DFT results

a single Ag adatom on Cu(110) under 1.5% of biaxial tension | r²SCAN+rVV10 | closest Cu separation at the diffusion saddle point (lowest-barrier hop) 2.46 Å | saddle-point height over the outermost atom of the clean surface, lowest-energy hopping path 1.37 Å | Bader charge at the saddle point of the lowest-barrier hop -0.03 e | adatom spin moment magnitude (Hirshfeld) at the lowest-barrier hopping saddle point 0.00 μ_B